[r2SCAN meta-GGA] hexagonal NbSi2, (0001) facet, film 8.8 angstroms in thickness: work function = 4.0 eV; vs expt.: NbSi2 (P6222): work function = 4.34 eV
[DFT (PBEsol)] rhombohedral scandium tantalum carbide (ScTaC2) (space group R-3m, #166), (11-20) facet, film 4.8 angstroms in thickness: surface energy = 3.6 J/m2